Computed values

We ran r2SCAN+rVV10 on P-3m1 SnSe2(0001) on Pmn21 Cu2HgSiSe4(010) and found that its work of separation W_sep is 0.334 J/m2, its shortest nearest-neighbor distance across the interface is 2.45 Å and its potential step due to the interface dipole is 0.474 eV.

When a film of rhombohedral Ni₃S₂ (011̄2) on cubic ZnAl₂O₄ (110), coincidence cell 2 is calculated with r2SCAN+rVV10, the shortest nearest-neighbor distance across the interface is 1.88 Å and the potential step due to the interface dipole is 0.590 eV.

When CoSi on InP(001) is calculated with r2SCAN meta-GGA, the γ_int is 1.40 J/m2.

We ran r2SCAN+rVV10 with HSE06 band edges on the cubic BaF₂ (110)/hexagonal Ba₄Ta₂O₉ (0001) heterojunction and found that its valence band offset Ev(BaF₂) − Ev(Ba₄Ta₂O₉) is -3.01 eV and its conduction band offset Ec(BaF₂) − Ec(Ba₄Ta₂O₉) is 0.228 eV.

We ran r2SCAN+rVV10 with HSE06 band edges on the tetragonal HfO₂ (100)/cubic Ho₂O₃ (110) heterojunction (remark: 4f levels left out) and found that its valence band offset Ev(HfO₂) − Ev(Ho₂O₃) is 0.375 eV and its conduction band offset Ec(HfO₂) − Ec(Ho₂O₃) is 1.14 eV.

When Pm-3m ScPt3(111) on R-3m GeSb2Te4(0001) is calculated with r2SCAN+rVV10 (remark: this method failed a lab check: work of separation), the work of separation W_sep is 1.43 J/m2.

We ran r2SCAN+rVV10 with HSE06 band edges on Cmmm Nb5B6(010) on Fm-3m Mg2Si(111) (remark: this method failed a lab check: a barrier's change between two metals on one substrate) and found that its Schottky barrier Φn is 0.243 eV and its Schottky barrier Φp is 0.294 eV.

When CdCl₂/WSe₂ bilayer is calculated with HSE06 with r2SCAN's spin-orbit shift, the calculated bandgap of WSe₂ is 1.72 eV and the calculated bandgap of CdCl₂ is 5.39 eV.

We ran r2SCAN+rVV10 on Cu3GeTe4 (I-42m) and found that its ΔEf is -0.12 eV atom⁻¹.

We ran HSE06 with spin–orbit coupling on Zn0.1875Cd0.3125Mg0.5Se/MgS0.375Se0.0625Te0.5625 on Hg0.5Cd0.5Se(001) and found that its conduction band offset Ec(MgS₀.₃₇₅Se₀.₀₆₂₅Te₀.₅₆₂₅) − Ec(Zn₀.₁₈₇₅Cd₀.₃₁₂₅Mg₀.₅Se) is 0.800 eV, its valence band offset Ev(Zn₀.₁₈₇₅Cd₀.₃₁₂₅Mg₀.₅Se) − Ev(MgS₀.₃₇₅Se₀.₀₆₂₅Te₀.₅₆₂₅) is -0.240 eV, its calculated bandgap of Zn₀.₁₈₇₅Cd₀.₃₁₂₅Mg₀.₅Se is 2.32 eV and its calculated bandgap of MgS₀.₃₇₅Se₀.₀₆₂₅Te₀.₅₆₂₅ is 2.88 eV.

When AuCr on amorphous SiO2 is calculated with r2SCAN meta-GGA (remark: a learned potential made the glass), the effective metal work function is 4.32 eV, the metal work function after separation from the dielectric is 4.63 eV and the W_sep (unrelaxed) is 0.242 J/m2.

We ran r2SCAN+rVV10 on a film of hexagonal Ti₅Si₃ (0001) on trigonal SrZn₂As₂ (0001) and found that its shortest nearest-neighbor distance across the interface is 2.45 Å and its potential step due to the interface dipole is -1.03 eV.

We ran r2SCAN+rVV10 with HSE06 band edges on the tetragonal HfSiS (001)/hexagonal SrTa₄O₁₁ (112̄2) contact (remark: this method failed a lab check: a barrier's change between two metals on one substrate) and found that its Schottky barrier Φn is 1.13 eV and its Schottky barrier Φp is 3.78 eV.

When Sc₄Al₂O (I4/mmm) is calculated with r2SCAN+rVV10, the Wad on Al(111) (r²SCAN+rVV10) is 2.11 J/m2, the interfacial energy γ with the aluminum (111) surface calculated using r2SCAN+rVV10 is -0.08 J/m2 and the ratio of work of adhesion to work of cohesion for the interface with Al(111) (DFT, r2SCAN+rVV10) is 0.963.

We ran r2SCAN+rVV10 with HSE06 band edges on the orthorhombic Sr₂PdO₃ (001)/rhombohedral Al₂O₃ (0001) heterojunction and found that its valence band offset Ev(Sr₂PdO₃) − Ev(Al₂O₃) is 1.04 eV and its conduction band offset Ec(Sr₂PdO₃) − Ec(Al₂O₃) is -5.12 eV.

When Ru(0001) on LaInO3(100) (orthorhombic perovskite structure) is calculated with r2SCAN+rVV10 (remark: this method failed a lab check: a work of adhesion's change between two substrates), the work of separation W_sep is 2.02 J/m2, the interfacial work of adhesion (bounded above by 2γ of the metal) is 2.02 J/m2 and the equilibrium wetting angle θeq is 112 deg.